Computed values

According to DFT-HSE06, the (001) surface of Ca3VN3 (space group Cmcm) (10.0 Å film) has an electron affinity (EA) of 2.07 eV.
According to PET-OMAD-S (machine-learned potential), a neutral Sn antisite on the Si site (Sn_Si) in SiSn3Zr5 (space group P63/mcm) (36-atom host supercell, chemical potentials taken from the elemental phases) has a ΔEf of 1.37 eV.
At the vdW-DF-cx level, Ba3CaO6Pd2 (space group C2) shows a ΔEf of -2.29 eV per atom.
According to DFT-HSE06, Au5CoIn4 (space group Cm) has a computed energy band gap of 0.00 eV.
According to r2SCAN+D3(BJ), Br2NbSe2 (space group C2/m) has a reciprocal of the direction-averaged inverse hole effective mass of 1.670 m_e.
At the r2SCAN+D3(BJ) level, a two-dimensional structure of HgSe (space group Pnma) (layer number N = 1) (remark: doubtful: it relaxed to a cell whose proportions differ from the given one's by over 8%) shows a reciprocal of the direction-averaged inverse hole effective mass of 0.316 m_e.
At the DFT-PBEsol level, the neutral H interstitial (H_i) in Al4Co3Rh (space group P4/mmm) (32-atom host supercell, chemical potentials taken from the elemental phases) (remark: doubtful) shows a ΔEf of 0.58 eV.
At the BEEF-vdW level, the (100) face of Co2Ga5La (space group Immm) (6.0 Å thin film) shows a work function of 4.27 eV.